WC predicts that As2 Mg1 [I4122] (in the unit cell of CdAs2) has a theoretical Eg (direct) of 0.655 eV.

DFT-PBEsol predicts that Mg3 Pt2 Si2 Zn1 [P3m1] has an elastic modulus C33 of 185.1 GPa, an elastic modulus C44 of 47.91 GPa, a VRH Poisson's ratio of 0.280, a polycrystalline longitudinal elastic wave velocity vl of 5.076 km/s, a vt (polycrystal) of 2.805 km/s and a θD from elastic constants of 367.8 K.

DFT-r2SCAN predicts that Ge1 La1 Rh1 [P4/nmm] has a DOS within ~0.2 eV of EF of 0.756 states/eV per atom, an orientationally averaged unscreened plasma frequency of 2.056 eV, a ħω_p,ab of 2.099 eV, a Drude plasma energy ħω_p along the c axis of 1.970 eV, a direction-averaged ρλ of 34.43 10⁻¹⁶ Ω m² and an in-plane ρ0 × λ (⊥ c) of 31.68 10⁻¹⁶ Ω m².

vdW-DF2 gives Ni1 O4 W1 [P2/c] (+3% biaxial strain in (100), no Poisson relaxation) (remark: not the ground state) a net magnetic moment μ of 0.33 μB per atom.

DFT-PBEsol predicts that Mg3CdIn2Bi2 [Fmmm] has a DOS within ~0.4 eV of EF of 0.387 states/eV per atom, a maximum phonon frequency at Γ (simulation cell) of 190.6 cm⁻¹ and a formation energy referenced to the P4/mmm phases of Mg2InBi and Cd2InBi of -5.524 meV atom⁻¹.

r2SCAN+rVV10 predicts that Cu3 S3 Se1 V1 [R3m] (remark: doubtful: it includes the strain energy of another functional's geometry) has a formation energy of -0.70 eV atom⁻¹.

DFT (LDA) gives Au4 Rh1 Sc1 [C2/m] a theoretical bandgap of 0.00 eV.

evGW@r2SCAN gives C2 Mn1 N2 S1 Se1 [Cm] (remark: not the ground state) a theoretical bandgap of 5.06 eV.